Simulation summary

protolytic elimination of HF from GaF3 + HCl to form GaClF2 in the gas phase / ωB97X-D3(BJ) / distance between the newly bonded Ga and Cl atoms in the first product 2.09 angstrom / Ga–Cl Mayer bond order in the first product (new bond) 1.22 / Hirshfeld partial charge on the Ga atom of the first product 0.72 e / d(H–F) of the new bond in the second product 0.93 angstrom / Mayer bond order between the newly bonded H and F atoms in the second product 0.97